Calculated properties

Calculations on Ba3Mn2O9W (P-3m1, No. 164) with r2SCAN yield a V/N of 13.1 Å³ per atom.
With r2SCAN with HSE06 band edges, we obtain for As incorporated on the Si sublattice (As_Si) in AlMnSi (I4mm, No. 107) (remark: further charges may be stable) a number of unpaired electrons per defect of charge +1 of 0.00 and a number of unpaired electrons per defect of charge 0 of 1.
With r2SCAN with HSE06 band edges, we obtain for Nd on Cd's site in Cu2CdGeSeS3 (Cm) (remark: 4f levels left out) an ε(+/0) − Ev of 1.40 eV and an Ec − ε(+/0) of 0.01 eV.
Calculations on Al incorporated on the Mg sublattice (Al_Mg) in Mg3Nb2O8 (Cmce, No. 64) (8e site (0.25, 0.13, 0.25)) with r2SCAN with HSE06 band edges (remark: further charges may be stable) yield an emission FWHM at 300 K for hole capture in charge state 0 of 0.73 eV.
With DD-RSH-CAM, we obtain for C on As's site in Ca8AsP3I4 (R-3m) an ε(+/0) − Ev of 0.78 eV, an Ec − ε(+/0) of 1.97 eV, an ε(0/-) − Ev of 1.48 eV and an Ec − ε(0/-) of 1.27 eV.
Calculations on the chalcopyrite Ga0.5Al0.5As (102) surface (top layer GaAlAs2, then GaAlAs2) with r2SCAN yield an energy of the lowest unoccupied surface state below the CBM of 0.55 eV and an azimuthally averaged tensile surface stress of 0.6 N/m.
Calculations on ordered Hg0.5Zn0.5Se (Pna2_1, No. 33) with r2SCAN+rVV10 with HSE06 band edges yield a p-type limit of EF − EV of -0.33 eV and an n-type pinning energy below the conduction band minimum of -0.31 eV.
Calculations on the Ga3MnNi4 (10-11) surface (R-3m, No. 166) (top layer half a plane of Ga, then Ni, Ga, Ni and Mn) with r2SCAN yield a perpendicular relaxation of the outermost gallium atoms away from the slab's central plane of -0.16 angstrom.
With HSE06, we obtain for the stillwellite-type AsBBaO5 (21-30) surface (top layer O (out of BO2), then O (out of BO2), BaAsO (out of Ba2BAs2O), O, O, BaAs (out of BaAsO), BO (out of BO2), O, O, O, 2 O, BO2, BaBAsO (out of Ba2BAs2O), O, O, BaAs (out of BaAsO) and BO2, from the bulk band edges) an ionization potential of 8.14 eV.
Calculations on Cr on Zn's site in zinc-blende ZnSe (F-43m) with HSE06 yield a 0–0 transition energy for electron capture starting from charge state +1 of 1.89 eV, a reorganization energy for electron capture by the q = +1 defect of 0.36 eV, a ⟨ħω⟩ (e⁻ capture, initial q = +1) of 23 meV, a lower-bound estimate of the Huang–Rhys parameter S for electron trapping in charge state +1 of 15.3, a classical barrier for nonradiative electron capture in the +1 charge state of 1.63 eV and a PL band maximum ħω_max for radiative capture of a CBM electron in charge state +1 of 1.53 eV.
With r2SCAN, we obtain for the Al3IrY10 (10-10) surface (P6_3/mmc, No. 194) (top layer 2 Y, then Y) a workfunction of 2.71 eV.
Calculations on Cu2Te4W (P-42m, No. 111) with r2SCAN+rVV10 yield a NN Cu–Te separation of 2.57 angstrom and a NN W–Te separation of 2.57 angstrom.
Calculations on a self-trapped hole polaron in O9Te2V2 (P2_1/c, No. 14) with r2SCAN yield a self-trapping energy of 0.37 eV, a level energy relative to the VBM (E − E_VBM) of 1.13 eV and a strain energy of the distorted lattice of 0.76 eV.
With r2SCAN, we obtain for the H-B pair (H_i–B_Ga) in gallium mononitride an Eb (B_Ga (q = 0) + H_i (q = +1) → (B_Ga-H_i) (q = +1), isolated defects minus complex) of 1.46 eV.
Calculations on the perovskite-type BRh3Sm (100) surface (top layer SmRh, then Rh2B) with r2SCAN yield a workfunction of 3.59 eV.
Calculations on a disordered solid solution of CuFe0.25Al0.75S2 (I-42d, No. 122) with r2SCAN yield a formation energy per atom of -0.86 eV/atom.
Calculations on Mn3Nb(PO4)6 (R3) with r2SCAN yield a NN P–O separation of 1.52 angstrom, a NN Mn–O separation of 1.85 angstrom and a NN Nb–O separation of 1.94 angstrom.
With r2SCAN, we obtain for the AgSiY (10-10) surface (P-62m, No. 189) (top layer half a plane of Ag, then Si) a workfunction of 4.06 eV.
With r2SCAN with HSE06 band edges, we obtain for I incorporated on the Te sublattice (I_Te) in CoGeTe (Pbca, No. 61) (at the defect's most favorable μ limit) a formation energy with the Fermi level at midgap of 1.60 eV.
With HSE06, we obtain for the Ta-La pair (Ta_Hf–La_Hf) in ordered Hf0.5Zr0.5O2 (Pc, No. 7) (compositionally ordered alloy) (remark: another spin is within 0.1 eV) a spin magnetic moment in the -2 charge state of 0 Bohr magnetons.
With HSE06, we obtain for the Mo3S4Se4W (0001) surface (P3m1, No. 156) (top layer S, then Mo, S and S, from the bulk band edges) an electron affinity (EA) of 4.58 eV.
Calculations on the AsGeSe (100) surface (C2/m, No. 12) (top layer Se, then As, from the bulk band edges) with HSE06 yield an electron affinity (EA) of 4.13 eV.
Calculations on the (11-20) surface of Ba3W2O9 (R-3c) (ending in Ba3O2 over O, from the bulk band edges) with HSE06 yield an electron affinity (EA) of 0.23 eV.
Calculations on the HfRh2Y (100) surface (P4/mmm, No. 123) (top layer half a plane of Rh, then YHf) with r2SCAN yield a workfunction of 3.74 eV.
Calculations on P on In's site in InAl2P3 (Cc) with r2SCAN with HSE06 band edges (remark: further charges may be stable) yield an ε(2+/+) − Ev of 1.03 eV, an Ec − ε(2+/+) of 1.29 eV, an ε(+/0) − Ev of 1.36 eV and an Ec − ε(+/0) of 0.96 eV.
With r2SCAN with HSE06 band edges, we obtain for Be incorporated on the B sublattice (Be_B) in BGeLiO4 (I-4, No. 82) (remark: further charges may be stable) a 0–0 transition energy for electron capture starting from charge state 0 of 5.09 eV, a reorganization energy for electron capture by the q = 0 defect of 1.34 eV, a ⟨ħω⟩ (e⁻ capture, initial q = 0) of 79 meV, a lower-bound estimate of the Huang–Rhys parameter S for electron trapping in charge state 0 of 17.0, a classical barrier for nonradiative electron capture in the 0 charge state of 2.62 eV and a PL band maximum ħω_max for radiative capture of a CBM electron in charge state 0 of 3.75 eV.
With r2SCAN+rVV10 with HSE06 band edges, we obtain for N incorporated on the Se sublattice (N_Se) in In2Se3TeZn (P1, No. 1) (Wyckoff position 1a at (0.39, 0.92, 0.26), chemical potentials most favourable to the defect) (remark: further charges may be stable) a formation energy E_f of the defect with charge 0 for a Fermi level at the top of the valence band of 3.00 eV and a formation energy E_f of the defect with charge -1 for a Fermi level at the top of the valence band of 3.61 eV.
With r2SCAN, we obtain for the cryolite-type sodium hexafluorogallate (010) surface (top layer F, then F) a perpendicular relaxation of the outermost fluorine atoms away from the slab's central plane of -0.17 angstrom.
Calculations on La on Hg's site in Hg3ZnS4 (P-43m) with HSE06 yield an ε(+/0) − Ev of 1.04 eV and an Ec − ε(+/0) of 0.00 eV.
With r2SCAN+rVV10 with HSE06 band edges, we obtain for Sb incorporated on the Te sublattice (Sb_Te) in KNaTe (Pnma, No. 62) an ε(+/0) − Ev of 0.40 eV, an Ec − ε(+/0) of 2.50 eV, an ε(0/-) − Ev of 1.47 eV and an Ec − ε(0/-) of 1.43 eV.
Calculations on Nd incorporated on the Hg sublattice (Nd_Hg) in ordered Hg0.5Cd0.5Te (P3m1, No. 156) (at the defect's most favorable μ limit) with r2SCAN+rVV10 with HSE06 band edges yield a formation energy with the Fermi level at midgap of 1.12 eV.
Calculations on Zr migration by the interstitial mechanism in InP (zinc-blende, charge +4) with CCSD(T) embedded in RPA+ yield a three-dimensional diffusion barrier of 2.47 eV.